Calculated properties

reaction SiF2ClBr(g) + e⁻ → SiF2Br(g) + Cl⁻(g) | r2SCAN-D4//ωB97X-D3(BJ) (remark: not checked against measurements) | thermochemical threshold energy at 0 K: 1.17 eV
structurally distorted (100)-oriented cubic TaN with a bare surface, surface Ta atom (bonded to 5 N, and to O of the adsorbate; 0.7 Å below the adsorbate-free surface's top heavy atom; one of 2 alike) beside intact adsorbed hexafluoroacetylacetone (enol), coverage 0.65 per nm² | PBEsol ΔSCF on r2SCAN+rVV10 geometries (remark: its lab check passed, but had no case like this; the thin slab distorts; the surface is metastable, as it has a lower form; the slab is probably too thin, so it may be 0.4 eV off) | core-level Ta 4f7/2 binding-energy shift (relative to the substrate's own line): 0.00 eV
aluminum (110) surface, bare before adsorption, with 8.9 × 10¹⁴ S atoms/cm² adsorbed, reaction H2S(g) → S(surface) + H2(g), 0.90 nm² cell | RPBE//r2SCAN+rVV10 (remark: r2SCAN+rVV10 missed its lab check; a rebuilt layer, which a real surface needn't reach) | mean reaction energy (from zero up to this coverage): -1.37 eV
interstitial H in amorphous In-Ga-Zn oxide (In:Ga:Zn = 2:2:1), 168-atom sample no. 5, Fermi level at the conduction band minimum, against ½H2 | HISS (remark: a learned potential made the glass; not checked against measurements) | formation energy at the most stable site (charge +1): -1.01 eV | formation energy at the most stable site (charge -1, counting only the hydride at -1): 0.04 eV